{"formula": "Pt2CoAl2", "sg": "I4/mmm, #139", "case": "constrained to the Ru2CoAl2 lattice", "xc": "optB86b-vdW", "mean density of states in a window of roughly ±0.2 eV centred on EF [states/eV per atom]": 0.925, "degree of spin polarisation around EF [%]": -69.64, "max. atomic spin moment ms [μ_B]": 1.529}